| crystal | system | theory | remark | initial-state ΔBE(O 1s) vs. the O mean in the defect-free film [eV] | O 1s binding energy shift in the initial-state approximation, relative to the same atom without the defect [eV] |
|---|---|---|---|---|---|
| low-density non-crystalline InGaZnO₄ (mass density 5.24 g/cm³) | O atom (bonded to 2 Ga and 1 Zn; 2.82 Å from the defect) at interstitial H (charge -1; as H on metal; nearest metals Ga at 1.6 Å, Zn at 1.7 Å, In at 3.3 Å, Ga at 3.4 Å and In at 3.4 Å) | r²SCAN | not checked against measurements; a learned potential made the glass; usually not the lowest form at this charge; without the cell's charged background, about 0.2 eV higher per unit of positive charge; with the core hole its sign may differ | -0.26 | -0.27 |